Relaxed structures from a DFT study of the aqueous equilibrium [Hg(C2H7NO)(H2O)3]²⁺ ⇌ [Hg(C2H7NO)(OH)]⁺ + 2 H2O + H⁺; ligand, in any protonation state: ethanolamine

They can include metastable forms and fragments. Learned potentials proposed many of the starting structures.

A dissolved species (2 C, 10 H, 1 Hg, 1 N and 3 O atoms, charge +1, singlet), relaxed in B3LYP-D4 in a continuum of water:
17
pbc="F F F"
Hg 1.104 -0.76 -1.41
N 0.676 -0.94 0.642
C 0.639 0.295 1.477
C -0.29 1.358 0.919
O -1.618 0.885 0.696
H 1.362 -1.593 1.039
H -0.23 -1.42 0.698
H 0.32 -0.004 2.488
H 1.658 0.701 1.539
H -0.29 2.216 1.611
H 0.072 1.714 -0.059
O 1.541 -0.626 -3.359
O -1.609 -0.411 -1.761
H 2.501 -0.745 -3.449
H -1.774 -0.027 -0.871
H -2.032 -1.283 -1.74
H -2.031 0.638 1.539

A dissolved species (2 C, 8 H, 1 Hg, 1 N and 2 O atoms, charge +1, singlet), relaxed in B3LYP-D4 in a continuum of water:
14
pbc="F F F"
Hg -1.59 0.66 -0.644
N 0.429 1.178 -0.367
C 1.15 0.384 0.669
C 1.016 -1.105 0.428
O -0.363 -1.463 0.548
H 0.463 2.176 -0.13
H 0.901 1.085 -1.276
H 0.731 0.657 1.648
H 2.212 0.668 0.647
H 1.394 -1.366 -0.575
H 1.623 -1.638 1.179
O -3.508 0.166 -0.909
H -0.513 -2.321 0.123
H -3.946 0.918 -1.34

A dissolved species (2 C, 10 H, 1 Hg, 1 N and 3 O atoms, charge +1, singlet), relaxed in B3LYP-D4 in a continuum of water:
17
pbc="F F F"
Hg -0.052 0.508 2.599
N -0.072 -1.6 -0.649
C 0.242 -0.512 -1.618
C -0.469 0.788 -1.286
O -0.011 1.402 -0.085
H 0.36 -2.485 -0.944
H -1.085 -1.768 -0.593
H 1.333 -0.377 -1.619
H -0.07 -0.852 -2.615
H -0.341 1.47 -2.143
H -1.547 0.609 -1.154
O -0.893 2.151 3.374
O 0.724 -1.227 1.928
H 0.275 -1.401 0.338
H 0.907 1.691 -0.203
H -0.991 2.783 2.642
H 1.689 -1.181 2.028

A dissolved species with 12 outer waters (2 C, 32 H, 1 Hg, 1 N and 14 O atoms, charge +1, singlet), relaxed in B3LYP-D4 in a continuum of water:
50
pbc="F F F"
Hg 0.367 0.093 -0.651
N 1.701 0.991 0.693
C 1.939 0.241 1.951
C 2.303 -1.211 1.695
O 1.21 -1.873 1.064
H 1.291 1.915 0.903
H 2.591 1.152 0.178
H 1.027 0.301 2.562
H 2.758 0.73 2.5
H 3.197 -1.274 1.053
H 2.538 -1.688 2.661
O -0.858 -0.811 -1.981
H 1.531 -2.573 0.429
H -1.123 -0.174 -2.664
O -4.058 0.413 -0.248
H -4.872 0.369 0.275
H -3.752 -0.522 -0.33
O 0.005 -3.348 -2.565
H -0.75 -3.865 -2.202
H -0.275 -2.408 -2.441
O -2.751 -2.023 -0.446
H -2.1 -1.584 -1.052
H -2.309 -1.989 0.434
O -0.177 3.163 0.995
H -0.827 2.445 1.18
H -0.484 3.965 1.477
O -1.338 -1.689 1.935
H -0.385 -1.842 1.711
H -1.499 -2.144 2.775
O -0.021 3.26 -1.725
H -0.093 3.254 -0.736
H -0.886 2.96 -2.044
O 2.05 1.938 -2.926
H 1.304 2.436 -2.507
H 2.293 2.449 -3.712
O -2.241 -4.56 -1.399
H -2.005 -5.132 -0.653
H -2.499 -3.697 -0.988
O 2.007 -3.618 -0.769
H 2.029 -4.543 -0.48
H 1.279 -3.569 -1.448
O -1.791 0.983 1.275
H -2.613 0.879 0.743
H -1.619 0.089 1.642
O -0.949 5.489 2.288
H -1.792 5.838 1.957
H -1.092 5.38 3.242
O 3.956 1.45 -1.036
H 3.334 1.688 -1.77
H 4.451 2.262 -0.851

A dissolved species with 12 outer waters (2 C, 34 H, 1 Hg, 1 N and 15 O atoms, charge +1, singlet), relaxed in B3LYP-D4 in a continuum of water:
53
pbc="F F F"
Hg 2.482 0.335 -0.708
N 1.93 -0.241 1.214
C 1.944 0.78 2.294
C 1.221 2.068 1.935
O -0.117 1.874 1.494
H 2.549 -1.027 1.496
H 0.982 -0.663 1.134
H 1.485 0.316 3.18
H 2.989 1.019 2.537
H 1.251 2.729 2.818
H 1.75 2.587 1.117
O 3.058 0.879 -2.555
O -0.159 1.103 -1.116
H 3.963 0.556 -2.699
H -0.235 1.4 -0.175
H -0.684 0.269 -1.162
H -0.62 1.313 2.138
O 0.759 -3.131 2.993
H 0.22 -2.741 2.26
H 0.44 -4.038 3.109
O 3.346 -2.529 2.265
H 3.676 -3.152 1.6
H 2.467 -2.884 2.537
O -4.095 0.654 3.894
H -4.367 1.571 3.73
H -4.747 0.119 3.415
O -1.377 -1.94 -3.871
H -0.479 -2.179 -4.146
H -1.563 -1.064 -4.297
O 1.416 0.278 -4.608
H 0.601 -0.094 -4.239
H 2.006 0.439 -3.825
O -2.062 0.503 -4.867
H -1.835 1.227 -4.232
H -1.638 0.761 -5.699
O -1.5 0.168 3.074
H -1.026 -0.28 3.817
H -2.424 0.334 3.374
O -0.593 -1.623 1.207
H -1.086 -0.989 1.78
H -0.998 -1.577 0.313
O 0.598 2.921 -5.083
H 0.938 2.001 -5.001
H -0.105 2.947 -4.402
O -1.361 2.494 -3.089
H -2.064 3.059 -2.736
H -0.934 2.058 -2.303
O 0.02 -1.235 4.892
H 0.292 -1.981 4.306
H -0.453 -1.652 5.628
O -1.686 -1.204 -1.288
H -2.631 -0.996 -1.234
H -1.543 -1.543 -2.212

A dissolved species with 12 outer waters (2 C, 36 H, 1 Hg, 1 N and 16 O atoms, charge +1, singlet), relaxed in B3LYP-D4 in a continuum of water:
56
pbc="F F F"
Hg 1.245 -0.568 1.606
N 1.688 -2.046 0.182
C 1.457 -3.48 0.492
C 0.059 -3.778 1.002
O -0.987 -3.265 0.173
H 2.685 -1.917 -0.081
H 1.138 -1.811 -0.663
H 1.653 -4.044 -0.435
H 2.185 -3.804 1.248
H -0.084 -3.336 2.003
H -0.037 -4.872 1.104
O 0.871 0.818 3.039
O 1.533 1.045 -0.61
O -1.46 -0.872 1.424
H -0.68 -3.132 -0.747
H 1.721 1.151 3.366
H 1.523 1.994 -0.336
H 0.647 0.883 -1.024
H -1.419 -1.666 0.841
H -1.754 -0.11 0.875
O -1.708 4.381 3.935
H -2.677 4.385 3.88
H -1.458 5.317 3.873
O -0.584 2.801 1.948
H -0.968 3.367 2.656
H -0.067 2.082 2.405
O 1.474 -0.875 -4.156
H 2.204 -0.495 -3.604
H 1.903 -1.264 -4.932
O -0.108 -2.039 -2.154
H 0.475 -1.853 -2.92
H -0.514 -1.16 -1.962
O 1.385 3.643 0.285
H 1.034 4.249 -0.385
H 0.627 3.463 0.898
O 3.296 0.198 -2.421
H 2.673 0.606 -1.753
H 3.837 0.928 -2.76
O -2.356 1.535 0.3
H -1.768 2.049 0.908
H -3.237 1.491 0.741
O 4.409 -1.614 -0.678
H 4.756 -2.379 -1.161
H 4.128 -0.975 -1.377
O -0.497 1.075 -4.405
H -0.085 1.919 -4.643
H 0.241 0.42 -4.409
O -4.707 1.242 1.728
H -4.407 0.46 2.255
H -5.463 0.925 1.211
O -0.884 0.53 -1.734
H -0.922 0.913 -2.639
H -1.56 0.952 -1.158
O -3.588 -0.84 3.14
H -4.07 -1.679 3.077
H -2.799 -0.95 2.551
